When neutral Ag(Ga) (next to 2 Ag and 10 Ga) in cubic AgGa7 [#225] (32-atom cell) is calculated with DFT-r2SCAN (remark: doubtful), the average DOS within approximately ±0.4 eV of the Fermi level is 0.337 states/eV per atom. When Mg4Au2Ag3 [P-3m1] is calculated with DFT-HSE06, the average DOS within approximately ±0.4 eV of the Fermi level is 0.236 states/eV per atom. When Ti substituting for Pb in PbO2 [Pnma] (1 in 8) is calculated with DFT-PBEsol, the average DOS within approximately ±0.4 eV of the Fermi level is 0.396 states/eV per atom. We ran TM on rhombohedral InSnSb [#160] and found that its average DOS within approximately ±0.4 eV of the Fermi level is 0.424 states/eV per atom. When Cr substituting for Mo (site 1 of 2) in ZrV3Mo2N6 [P3m1] (25% Cr) is calculated with DFT-HSE06, the average DOS within approximately ±0.4 eV of the Fermi level is 0.369 states/eV per atom. When neutral Si(Sn) in hexagonal Ti4SnSiN2 [#187] (32-atom cell) is calculated with DFT-r2SCAN, the average DOS within approximately ±0.4 eV of the Fermi level is 0.534 states/eV per atom. We ran DFT-HSE06 on hexagonal TiMo7N8 [#187] and found that its average DOS within approximately ±0.4 eV of the Fermi level is 0.307 states/eV per atom. We ran DFT-HSE06 on rhombohedral YRuCo2Ga4 [#166] and found that its average DOS within approximately ±0.4 eV of the Fermi level is 0.336 states/eV per atom. We ran DFT-r2SCAN on Ba(Sr) in hexagonal SrMg5 [#191] (1 in 12) and found that its average DOS within approximately ±0.4 eV of the Fermi level is 0.558 states/eV per atom. When neutral V(Lu) (5-fold site) in monoclinic Lu4B3C4 [#10] (44-atom cell) is calculated with DFT-HSE06, the average DOS within approximately ±0.4 eV of the Fermi level is 0.175 states/eV per atom. We ran DFT-HSE06 on neutral V(W) (site 1 of 2) in hexagonal Ti2W3N5 [#187] (40-atom cell) and found that its average DOS within approximately ±0.4 eV of the Fermi level is 0.235 states/eV per atom. When cubic Fe14CoPt [#221] is calculated with r2SCAN+rVV10, the average DOS within approximately ±0.4 eV of the Fermi level is 0.589 states/eV per atom, the DOS spin polarization near EF is -53.90 % and the maximum atom-resolved spin moment is 2.887 μ_B. We ran DFT-HSE06 on a neutral Zn vacancy (11-fold site) in Ir2AuZn4 [Cmmm] (28-atom cell) and found that its average DOS within approximately ±0.4 eV of the Fermi level is 0.278 states/eV per atom. We ran DFT-PBEsol on a neutral Ni-on-Ru antisite in Ru2Co3NiAl6 [Pmmm] (24-atom cell) and found that its average DOS within approximately ±0.4 eV of the Fermi level is 0.433 states/eV per atom. When Pd substituting for Rh in NbRhNi2 [Pmmn] (1 in 8) is calculated with DFT-HSE06, the average DOS within approximately ±0.4 eV of the Fermi level is 0.389 states/eV per atom. We ran DFT-r2SCAN on a neutral O vacancy (site 1 of 2) in La2IrRhP2O2 [P-4m2] (32-atom cell) and found that its average DOS within approximately ±0.4 eV of the Fermi level is 0.490 states/eV per atom. When rhombohedral Y2Nb16C9 [#160] (far pair) is calculated with DFT-HSE06, the average DOS within approximately ±0.4 eV of the Fermi level is 0.418 states/eV per atom. We ran DFT-PBEsol on Nb(Ti) in tetragonal Sc4TiIr5 [#123] (1 in 4) and found that its average DOS within approximately ±0.4 eV of the Fermi level is 0.478 states/eV per atom. We ran rVV10 on As(S) (site 4 of 4) in triclinic Pt5S4Se3Te3 [#1] (1 in 8) and found that its average DOS within approximately ±0.4 eV of the Fermi level is 0.287 states/eV per atom. We ran DFT-PBEsol on vanadium incorporated on the Ta sublattice in a sheet of TaW2S4Se2 (1 in 5) and found that its average DOS within approximately ±0.4 eV of the Fermi level is 0.348 states/eV per atom, its DOS spin polarization near EF is -1.75 % and its maximum atom-resolved spin moment is 0.326 μ_B. We ran r2SCAN+rVV10 on Ag(Pt) (site 4 of 4) in tetragonal HfMn2Pt9 [#123] (11.1% Ag) and found that its average DOS within approximately ±0.4 eV of the Fermi level is 0.536 states/eV per atom, its DOS spin polarization near EF is 20.66 %, its total spin magnetic moment of the cell is 9.158 μ_B and its maximum atom-resolved spin moment is 4.195 μ_B. When P(N) (site 2 of 2) in tetragonal Nb4N3 (1 in 15) is calculated with DFT-r2SCAN, the average DOS within approximately ±0.4 eV of the Fermi level is 0.414 states/eV per atom. We ran WC on monoclinic TaSi7C8 [#8] and found that its average DOS within approximately ±0.4 eV of the Fermi level is 0.165 states/eV per atom. We ran DFT-HSE06 on neutral Mo(Ni) in tetragonal MoNiAu2 [#99] (32-atom cell) (remark: doubtful: the cells may differ in a second way, such as a distortion that only some of them made, so their differences needn't come from the stated change) and found that its average DOS within approximately ±0.4 eV of the Fermi level is 0.453 states/eV per atom.